First-principles data

Within HISS, Sb substituting for Te in Mg2CdHgTe4 [I-4] (1 in 16) (remark: doubtful) is found to have a net spin magnetisation per cell of 1 Bohr magnetons and a maximum local spin moment of 0.302 Bohr magnetons.